1. a-InGaZnO₄, bare surface, band of the antisymmetric C-H stretch of CH3 bonded to two Zn (the higher in wavenumber of 2 such; one mode per cell) at the reacting site after the step AlMe2* → AlMe* + Me* (earlier: AlMe3 monomer dissociates at its bond to Me), cell covering 1.2 square nanometres: PBEsol (remark: not checked against measurements; one small patch, and a learned potential made the glass; the product may have lower forms; rough, from few k-points) infrared band strength per cell, summed over the two in-plane axes 0.4 km/mol
2. SiO₂(101) (α-cristobalite, 4.9 single silanols/nm²), band of the torsion of OH bonded to Si (one mode per cell) at the reacting site after the step O-H* + SiMe3(OMe) → O-SiMe2(OMe)* + CH4, cell covering 1.6 square nanometres: PBEsol (remark: not checked against measurements; the product may have lower forms; less sure, as it couples to atoms that were held) absolute IR intensity A per cell (E-field perpendicular to the surface) 4.1 km/mol
3. otherwise H-covered Si(110), band of the Si-H stretch of SiH bonded to Ge and two Si (one mode per cell) beside the reacting site before the step SiH2Cl2(g) → SiHCl2* + H* (at two bonded surface atoms (bare Ge and bare Ge)), 1.3 nm² cell: r2SCAN+rVV10 (remark: not checked against measurements) absolute IR intensity A per cell (E-field perpendicular to the surface) 7.6 km/mol
4. α-Al₂O₃(0001) (hydroxylated, bridging OH: 15.3 nm⁻²), band of the symmetric Ru-C stretch of CH bonded to two C and Ru (one mode per cell) at the reacting site after the step O-H* + RuCp2 → O-Ru(C5H5)* + CpH, cell covering 1.4 square nanometres: r2SCAN+rVV10 (remark: not checked against measurements; the product may have lower forms; less sure, as it couples to atoms that were held) absolute IR intensity A per cell (E-field perpendicular to the surface) 3.8 km/mol
5. (0001)-oriented β-Si₃N₄ with 6.0 NH₂ and 6.0 NH surface species per nm², band of the skeletal bend at CH bonded to two C and Ru (mixed with the bend of CH bonded to two C and Ru; skeletal bend at Ru bonded to five C and N; the higher in wavenumber of 2 such; 2 modes per cell) at the reacting site after the step N-H* + RuCp2 → N-Ru(C5H5)* + CpH, cell covering 1.5 square nanometres: PBEsol (remark: not checked against measurements; the product may have lower forms) absolute IR intensity A per cell (E-field perpendicular to the surface) 0.2 km/mol